DFT-LDA gives BaMnIrAs2 (space group I-4m2) (remark: doubtful: it relaxed to a cell whose proportions differ from the given one's by over 8%) a magnetic moment of 0.1 Bohr magnetons per atom. GGA-PBEsol predicts that MnHg2Ga2 (space group #69) (-3.6% biaxial strain in the (001) plane) (remark: not the ground state) has a magnetic moment of 0.2 Bohr magnetons per atom. PBE+U gives Rb4Co2O5 (space group #15) a magnetic moment of 0.0 Bohr magnetons per atom. DFT-LDA predicts that MoMn (space group #65) (+1% uniaxial strain along [100], other dimensions held) has a magnetic moment of 0.6 Bohr magnetons per atom. PBE+U gives cubic perovskite CaVO3 (at 9 GPa) (remark: doubtful) a magnetic moment of 0.2 Bohr magnetons per atom. GGA-PBE predicts that CoRuSi2 (space group #25) (on the lattice of CoNiSi2) has a magnetic moment of 0.1 Bohr magnetons per atom. DFT-LDA predicts that MnFeNi2P2 (space group #31) (-1% uniaxial strain along [100]) has a magnetic moment of 0.6 Bohr magnetons per atom. GGA-PBEsol gives PbFe2ZrO6 (space group R3) (+2% uniaxial strain along [0001]) a magnetic moment of 0.0 Bohr magnetons per atom. DFT-LDA gives IrMoO4 (space group #65) (at 5 GPa) (remark: not the ground state) a magnetic moment of 0.0 Bohr magnetons per atom. vdW-DF-C09 gives Heusler TiNi2Ga (on the lattice of TiNi2Al) a magnetic moment of 0.0 Bohr magnetons per atom. Experiment gives CoFe (Pm-3m) a saturation moment per atom of 2.35 μB (CuZn type, 0 K, ordered state). GGA-PBEsol gives B2 CoFe (space group #221) a magnetic moment of 2.2 Bohr magnetons per atom. vdW-DF-cx predicts that CrPtS4 (space group #10) (+2% biaxial strain in the (100) plane) has a magnetic moment of 0.4 Bohr magnetons per atom.